compound, symmetry, functional, calculated band gap [eV]
I5 N4 Na1 Sr8, P-3m1, r2SCAN, 2.29